Simulation summary

HCO adsorbed on Ir(211) precovered with 1.6 acac per nm², 1.82 nm² cell, acac: acetylacetonate by optB88-vdW//rev-vdW-DF2 (remark: the same calculation in rev-vdW-DF2 missed its lab check on clean surfaces; the layer has a lower arrangement that the search missed; the search may have missed a lower arrangement of the layer; the clean surface's cell may differ in width) -> change in adsorption energy from the clean surface (positive if weaker) 0.03 eV
chd adsorbed on Ru(0001) precovered with 1.9 (Cp) per nm², 1.59 nm² cell, chd: 1,3-cyclohexadiene by r2SCAN+rVV10//rev-vdW-DF2 (remark: the same calculation in rev-vdW-DF2 missed its lab check on clean surfaces; the clean surface's cell may differ in width) -> change in adsorption energy from the clean surface (positive if weaker) 0.47 eV